Crystal; Symmetry; Case; Theory; Result; experimental value
PbSi; I-4m2; -; DFT (PBE); "theoretical density 7.924 g/cm3; mean nearest-neighbour (NN) spacing 2.907 Å; a 5.598 Å; cell parameter along the c axis 3.147 Å; mean Si-site bond distance (CN = 6) 2.987 Å"; -
Ca2TiTaO6; P4/mmm; -; DFT (PBE); "theoretical density 5.387 g/cm3; mean nearest-neighbour (NN) spacing 2.112 Å; a 3.963 Å; cell parameter along the c axis 7.948 Å; mean Ta-site bond distance (CN = 6) 1.986 Å"; -
CoAl2O4; Fd-3m; -3.6% uniaxial deformation along [110]; DFT-LDA; "theoretical density 4.644 g/cm3; mean nearest-neighbour (NN) spacing 1.888 Å; smallest first-neighbour distance of oxygen 1.873 Å; longest O bond length in the first coordination shell 1.917 Å; average strain perpendicular to the loading direction 1.074 %"; unstrained CoAl2O4 (spinel, Fd-3m): density 4.44 g/cm³ (X-ray density)
B2 SrCd; -; -; r2SCAN meta-GGA; "theoretical density 5.033 g/cm3; mean nearest-neighbour (NN) spacing 3.500 Å; a 4.041 Å; mean Cd-site bond distance (CN = 8) 3.500 Å"; a = 4.011 Å (CsCl type)